Computed values

PBEsol gives an isolated sheet of BiInSe3 (in-plane strain: +1.5%, biaxial) a strain-induced change in total energy of 3.121 meV per atom and an average in-plane stress (tensile positive) of 1.300 N/m.
non-SCC DFTB (tight binding) gives SiC in Amm2 (+3% biaxial strain in the (001) plane, other dimensions held) a strain-induced change in total energy of 26.41 meV per atom and a mean in-plane normal stress in the tension-positive convention of 11.02 GPa.
PET-MAD-S 1.6 (machine-learned potential) predicts that InGaO3 in Cm (-2% uniaxial deformation along [010]) has a strain-induced change in total energy of 3.615 meV per atom and an axial stress under uniaxial loading (tensile positive) of -4.859 GPa.
MACE-MPA-0 (machine-learned potential) gives La2Ni2Ga3Al in Amm2 (+3% biaxial strain parallel to (010)) a strain-induced change in total energy of 16.59 meV per atom and a mean in-plane normal stress in the tension-positive convention of 4.138 GPa.
PBEsol predicts that MgGeN2 in R-3m (+2% biaxial strain in the (0001) plane, other dimensions held) has a strain-induced change in total energy of 12.70 meV per atom and a mean in-plane normal stress in the tension-positive convention of 10.25 GPa.
CHGNet 0.3.0+D3(BJ) (machine-learned potential) predicts that Ba3Cd2As4 in C2/m (-1% biaxial strain in the (100) plane) has a strain-induced change in total energy of 0.730 meV per atom and a mean in-plane normal stress in the tension-positive convention of -0.416 GPa.
Stillinger-Weber (force field) gives CdHgZnSe3 in Imm2 (-1.5% uniaxial deformation along [100]) a strain-induced change in total energy of 1.408 meV per atom and an axial stress under uniaxial loading (tensile positive) of -1.155 GPa.
PET-OMat-S (machine-learned potential) gives Sr2LaNbO6 in Pmm2 (biaxially strained by +3% in the (001) plane, cell otherwise fixed) a strain-induced change in total energy of 12.44 meV per atom and a mean in-plane normal stress in the tension-positive convention of 3.516 GPa.
PBE+D3 gives Al4P2AsSb in Pmm2 (-2% uniaxial strain along [010]) a strain-induced change in total energy of 3.287 meV per atom and an axial stress under uniaxial loading (tensile positive) of -2.281 GPa.
SevenNet-0 (machine-learned potential) predicts that AuCuSn8 in C222 (uniaxial [010] strain of +1%, laterally clamped) has a strain-induced change in total energy of 0.429 meV per atom and an axial stress under uniaxial loading (tensile positive) of 0.532 GPa.
PET-OMAD-S (machine-learned potential) gives ScIn2AlN4 in P4mm (+0.8% uniaxial deformation along [110]) a strain-induced change in total energy of 0.561 meV per atom and an axial stress under uniaxial loading (tensile positive) of 1.905 GPa.
PET-MAD-S 1.6 (machine-learned potential) predicts that Nb3Mo5N8 in Cm (+1.6% uniaxial deformation along [100]) has a strain-induced change in total energy of 2.717 meV per atom and an axial stress under uniaxial loading (tensile positive) of 5.167 GPa.
PBEsol gives LiAgSe in P21 (biaxially strained by +1.5% in the (001) plane, cell otherwise fixed) a strain-induced change in total energy of 2.226 meV per atom and a mean in-plane normal stress in the tension-positive convention of 1.410 GPa.
r²SCAN+rVV10 gives GeSi3 in R3m (+1.5% biaxial strain parallel to (0001)) a strain-induced change in total energy of 6.260 meV per atom and a mean in-plane normal stress in the tension-positive convention of 3.196 GPa.
PBEsol predicts that SnGe4Te5 in Cm (-1.2% uniaxial deformation along [100]) has a strain-induced change in total energy of 0.585 meV per atom.
PET-OMAD-S+D3(BJ) (machine-learned potential) predicts that InGaSeTe in Cm (+1.5% biaxial strain in the (100) plane, other dimensions held) has a strain-induced change in total energy of 3.431 meV per atom and a mean in-plane normal stress in the tension-positive convention of 1.292 GPa.
PET-MAD-S 1.6+D3(BJ) (machine-learned potential) gives vacancy-ordered double perovskite Cs2TeCl6 in Fm-3m (biaxially strained by +2% in the (001) plane, cell otherwise fixed) a strain-induced change in total energy of 2.070 meV per atom and a mean in-plane normal stress in the tension-positive convention of 0.507 GPa.
GFN1-xTB (tight binding) gives Bi5SbSe4Te5 in Cm (-2.4% biaxial strain parallel to (001)) a strain-induced change in total energy of 6.610 meV per atom and a mean in-plane normal stress in the tension-positive convention of -1.608 GPa.
PET-OMAD-S (machine-learned potential) predicts that SnGeS3Se in Ima2 (+3% biaxial strain in the (001) plane) has a strain-induced change in total energy of 10.16 meV per atom and a mean in-plane normal stress in the tension-positive convention of 2.345 GPa.
PBE predicts that Cd4ZnSe4Te in R3m (-2% uniaxial deformation along [0001]) has a strain-induced change in total energy of 2.384 meV per atom and an axial stress under uniaxial loading (tensile positive) of -1.178 GPa.
PBEsol gives Ga6AlAs6Sb in Cm (biaxially strained by +1.6% in the (001) plane, cell otherwise fixed) (remark: doubtful) a strain-induced change in total energy of 5.720 meV per atom.
PET-OMat-S (machine-learned potential) gives Cr3Si-type V3Pt (+3% uniaxial deformation along [001]) a strain-induced change in total energy of 11.34 meV per atom and an axial stress under uniaxial loading (tensile positive) of 8.581 GPa.
PBEsol predicts that LuRe6Sn6 in P6/mmm (+1.2% biaxial strain in the (0001) plane) (remark: doubtful) has a strain-induced change in total energy of 6.138 meV per atom.
PET-MAD-S 1.6 (machine-learned potential) predicts that NaCl-type SrS (+2% uniaxial deformation along [001]) has a strain-induced change in total energy of 3.608 meV per atom and an axial stress under uniaxial loading (tensile positive) of 2.000 GPa.